First-principles data

Bi migration in bulk fcc Rh
functional: RPBE
remark: the same calculation in r2SCAN missed its lab check
ΔE_sub of Bi relative to the most stable Bi state there: 0.00 eV
energy of the Bi_Rh–V_Rh pair relative to the most stable Bi state there: 1.11 eV

the reactant complex of the gas-phase reaction Si(CH3)3(OCH3) + SiCl(OSiH3)3 → SiCl(CH3)3 + Si(OCH3)(OSiH3)3, singlet; second reactant: a molecular model of a chloride; surface modeled: silica
functional: ωB97X-D3(BJ)
S − ΣS(free reactants) at 298 K, 1 bar: -203.8 J/(mol K)
total Hirshfeld charge of the reactant 1 fragment: 0.07 e